{"formula": "YNbCo", "sg": "P4/nmm", "xc": "r²SCAN", "ΔE_f [eV atom⁻¹]": -0.1}
{"formula": "Cd2Sc2O5", "sg": "P-1", "xc": "r²SCAN", "ΔE_f [eV atom⁻¹]": -2.6}
{"formula": "CaCuO2", "sg": "Cmmm", "xc": "r²SCAN+U", "ΔE_f [eV atom⁻¹]": -2.0}
{"formula": "Ir5Bi", "sg": "P-1", "xc": "r²SCAN", "ΔE_f [eV atom⁻¹]": 0.0}
{"formula": "VSb3S6", "sg": "C2/m", "xc": "r²SCAN+rVV10", "ΔE_f [eV atom⁻¹]": -0.5}
{"formula": "Zr3Os3BeSi2", "sg": "P-62m", "xc": "r²SCAN", "ΔE_f [eV atom⁻¹]": -0.8}
{"formula": "ScB3S6", "sg": "P63/m", "xc": "r²SCAN+rVV10", "ΔE_f [eV atom⁻¹]": -0.9}
{"formula": "NaScTe2", "sg": "R-3m", "xc": "r²SCAN+rVV10", "ΔE_f [eV atom⁻¹]": -1.4}